Task: estimate the hybrid DFT (HSE06) result for P_N (next to 1 Al and 3 Ga) in tetragonal InGa5Al2N8 [P-4m2, #115] (1 of 16 replaced).
Answer: ΔE_sub 1.95 eV